Simulation summary

| Formula | Symmetry | Method | Hole mass (harmonic mean over directions) [m_e] |
|---|---|---|---|
| ordered AlAs$_{0.2}$Sb$_{0.8}$ | R3m, no. 160 | GGA-PBEsol | 0.182 |